Calculated properties

We ran r²SCAN on Cu2Au3Zn3 (P-62m) and found that its nearest neighbours (Cu–Zn) is 2.53 Å and its nearest neighbours (Au–Zn) is 2.67 Å.